zinc monoxide, (F_O–N_O) defect complex, charge +1, Cs symmetry, local vibrational mode: the only one by PBEsol at r²SCAN's lattice (remark: its lab check passed, but had no case like this) → harmonic vibrational frequency 631 cm^-1
amorphous SiO2 with 4.1 OH per nm², band of the rock of CH3 bonded to N (the 2nd highest in wavenumber of 4 such; one mode per cell) at the reacting site after the step O-H* + SiMe2(NMe2)2 → O-SiMe(NMe2)2* + CH4, 1.5 nm² cell by r²SCAN+rVV10 (remark: such values missed their lab check in r2SCAN+rVV10; one small patch, and a learned potential made the glass; the product may have lower forms) → harmonic frequency 1267 cm^-1
Si(001)-2×1 with adsorbed H on all spectator sites, band of the antisymmetric C-H stretch of CH3 bonded to Si (2 modes per cell) at the reacting site after the step SiH3CH3(g) → SiH3* + CH3* (at the two atoms of one dimer (bare Si and bare Ge)), 2.4 nm² supercell by r²SCAN+rVV10 (remark: the product may have lower forms) → intensity-weighted harmonic frequency ΣI_iω_i/ΣI_i 3101 cm^-1, Morse-estimated fundamental ν_01 2973 cm^-1, vibrational wavenumber in the harmonic approximation with hydrogen exchanged for deuterium 2295 cm^-1
cubic scandium(III) oxide, (Al_Sc–H_i) defect complex, charge +1, C1 symmetry, local vibrational mode: the 2nd highest of 3, a bend or wag of H across its bond to O by RPBE at r²SCAN's lattice → harmonic vibrational frequency 1059 cm^-1
AlN(10-10) with NH2 and H coadsorbed one per site on all first-layer Al and N atoms respectively, band of the bend of NH bonded to three Al (4 modes per cell) at the reacting site before the step N-H* + HfCl4 → N-HfCl3* + HCl, 0.9 nm² supercell by HSE06-D3(BJ) → intensity-weighted harmonic frequency ΣI_iω_i/ΣI_i 976 cm^-1
zinc-blende SiGe (F-43m), Sn on Ge's site next to interstitial F, an ordered alloy, charge +1, C1 but nearly Cs symmetry, local vibrational mode: the 4th highest of 5 found about its light atoms, in a phonon gap by r²SCAN (remark: its lab check passed, but had no case like this; the defect has a further local mode, which wasn't calculated) → harmonic vibrational frequency 335 cm^-1
gallium mononitride, (Mn_Ga–Be_i) defect complex, charge +1, Cs symmetry, local vibrational mode: the 3rd highest of 7, mostly of atoms other than the defect's Be, in a phonon gap by RPBE at r²SCAN's lattice (remark: its lab check passed, but had no case like this) → harmonic vibrational frequency 500 cm^-1
4H-carborundum (P63mc, no. 186), (C_Si–N_C) defect complex, 4H polytype, charge 0, Cs symmetry, local vibrational mode: the highest of 3, mostly of atoms other than the defect's C and N, in a phonon gap by PBEsol at r²SCAN's lattice (remark: its lab check passed, but had no case like this) → harmonic vibrational frequency 700 cm^-1
hexagonal lanthanum(III) oxide (P-3m1, no. 164), (Y_La–O_i) defect complex, charge -2, at a 4-fold site of O, C1 symmetry, local vibrational mode: the only one, mostly of atoms other than the defect's O by HSE06 at r²SCAN's lattice (remark: its lab check passed, but had no case like this; the structure may be metastable in r2SCAN) → harmonic vibrational frequency 594 cm^-1
amorphous InGaZnO4 with 6.9 OH per nm², loss peak (mostly the O-H stretch of hydrogen-bonded OH bonded to Al and In) in the infrared difference spectrum (after less before, reacting groups only, field normal to the surface, 20 cm-1 line width) of the step O-AlCl2* + H2O → O-AlCl(OH)* + HCl (earlier: AlCl3 monomer binds at O-H and loses Cl as HCl), 1.2 nm² cell by r²SCAN+rVV10 (remark: such values missed their lab check in r2SCAN+rVV10; one small patch, and a learned potential made the glass; noisy force constants; the product may have lower forms) → harmonic frequency 3057 cm^-1
bare Mo(110), band of the rock of CH3 bonded to C (4 modes per cell) at the reacting site after the step Ru(dmbd)(CO)3 → Ru(dmbd)(CO)2* + CO* (dmbd = 2,3-dimethylbutadiene), 1.1 nm² cell by rev-vdW-DF2 (remark: such values missed their lab check in r2SCAN+rVV10; the product may have lower forms) → intensity-weighted harmonic frequency ΣI_iω_i/ΣI_i 999 cm^-1
clean Al(111), band of the Al-C stretch of C bonded to Al and O (one mode per cell) at the reacting site after the step Ru(dmbd)(CO)3 → Ru(dmbd)(CO)2* + CO* (dmbd = 2,3-dimethylbutadiene), 1.1 nm² supercell by rev-vdW-DF2 (remark: such values missed their lab check in r2SCAN+rVV10; the product may have lower forms) → harmonic frequency 392 cm^-1
c-boron monoarsenide, C_As, charge -1, Td symmetry, local vibrational mode: the 2nd highest of 4, mostly of atoms other than the defect's C, 3-fold degenerate, in a phonon gap by PBEsol at r²SCAN's lattice (remark: its lab check passed, but had no case like this) → harmonic mode frequency ω (64-site supercell, Brillouin zone sampled at one point) 579 cm^-1
cubic Y2O3 (Ia-3), Al on Y's site next to N on O's site, charge +2, C1 symmetry, local vibrational mode: the 5th highest of 5 by r²SCAN (remark: its lab check passed, but had no case like this; may lie within the host's longitudinal optical band) → harmonic vibrational frequency 642 cm^-1, harmonic frequency ω with nitrogen-15 substituted for the defect's nitrogen-14 atom 639 cm^-1, harmonic frequency ω with an O atom 1.81 Å away from the defect's Al labeled as ¹⁸O instead of ¹⁶O 627 cm^-1
adsorbate-free α-Al2O3(0001), band of the rock of CH3 bonded to N (the 2nd highest in wavenumber of 4 such; one mode per cell) at the reacting site after the step SiMe2(NMe2)2 → SiMe2(NMe2)* + NMe2*, 1.4 nm² supercell by rev-vdW-DF2 (remark: such values missed their lab check in r2SCAN+rVV10; other bonds also changed, which the equation doesn't show; the product may have lower forms) → harmonic frequency 1205 cm^-1
β-Si3N4(10-10) with NH2 and NH coverages of 4.5 and 4.5 nm⁻², band of the free N-H stretch of hydrogen-bonded NH2 bonded to Hf and Si (one mode per cell) at the reacting site after the step N-H* + HfCl4 → N-HfCl3* + HCl, 1.3 nm² supercell by r²SCAN+rVV10 (remark: such values missed their lab check in r2SCAN+rVV10; the product may have lower forms) → harmonic frequency 3473 cm^-1, vibrational wavenumber in the harmonic approximation with hydrogen exchanged for deuterium 2538 cm^-1